Computed values

[DFT-r2SCAN] Ba4Ir2O9 (space group P-3m1), (01-12) surface, ending in half a plane of O over Ir, 2 O and BaO: surface energy σ = 0.5 J m-2